With ωB97M-V//r2SCAN+rVV10, we obtain for bis(acetylacetonato)dicarbonylruthenium adsorbed on a full inhibitor layer of acetic acid (bound by AcOH + OH* → C2H3O2* + H2O; 3.4 per nm²) on a-SiO2 with a surface OH coverage of 4.1 per nm² (1.45 nm² supercell) (remark: not checked against measurements; crowded by its periodic images; one patch of a glass that a learned potential made; the slab has a lower form) a molecular adsorption energy (negative if bound) of -1.19 eV.